DFT results

Q: What does r²SCAN+rVV10 give for Pu2SbTe (space group P4/mmm)?
A: The mean ε2 over 800–2500 nm (interband only, no Drude term) is 14.

Task: estimate the r²SCAN result for YbZnPb (space group P6₃mc).
Answer: mean ε2 over 800–2500 nm (interband only, no Drude term) 25